DFT results

crystal & space group & case & functional & remark & result \\
\hline
Mn-Sn compound Mn$_3$Sn & - & (10-10) film, about 9 Å thick, with germanium in place of the outermost tin & PBEsol & doubtful & mean NN distance 2.416 Å; distance between the outermost atomic planes 7.521 Å; separation between a replacement atom and the closest atom in the rest of the thin film 2.561 Å \\
Ga$_3$Al$_3$PAs$_5$ & No. 1 & neutral antisite Ga on the Al sublattice (site 2 of 3), 24-site supercell & HSE12s & - & theoretical largest E$_g$ near the Fermi energy 2.024 eV; theoretical highest occupied to lowest unoccupied eigenvalue gap 2.024 eV \\
double perovskite Ba$_2$CaReO$_6$ & No. 87 & (100) facet, 5.9 Å thick film & PET-OMAD-S (machine-learned potential) & - & γ$_{surf}$ 0.90 J m⁻² \\
Rh-Ni-Al compound RhNiAl$_2$ & No. 123 & neutral antisite Rh on the Al sublattice (site 1 of 2), 24-site supercell & r2SCAN & - & mean outward displacement of first-shell atoms from the defect site 0.031 Å; maximum host-atom displacement 0.095 Å \\
Ca-Zn-In compound Ca$_2$Zn$_3$In & No. 8 & Ag substituting for In, 1 out of 4 & PBEsol & - & density of states within about 0.4 eV of the Fermi energy 0.508 states/eV per atom \\
yttrium scandium indium nitride (Y$_3$Sc$_2$InN$_6$) & No. 25 & - & LDA & doubtful & effective mass of electrons 0.22 mₑ \\
B$_3$AlNAs$_2$P & No. 38 & - & r2SCAN & - & E$_{form}$ -0.29 eV per atom \\
manganese telluride (MnTe$_4$) & No. 124 & - & PET-OMat-S (machine-learned potential) & not the ground state & average volume per atom 30.2 Å3/atom \\
Fe2Te & P-3m1 & sheet, 2 layers & HSE12s & - & magnetic moment 2.01 μB/atom \\
(100) tetragonal Cu$_{2}$ErSi$_{2}$ surface & I4/mmm, #139 & 5.9 Å film & HSE06 & - & magnetic moment 0.62 μB/atom \\
Hf-Co-Ni compound Hf$_2$CoNi$_6$ & - & (001) film, approximately 12 Å thick, indexed in the ordered unit cell, with Pt on the outermost Ni sites & PBEsol & - & magnetic moment 0.16 μB/atom \\
Ti2Pt6CuAg3 & Cm & - & rev-vdW-DF2 & - & density of states within about 0.4 eV of the Fermi energy 0.446 states/eV per atom \\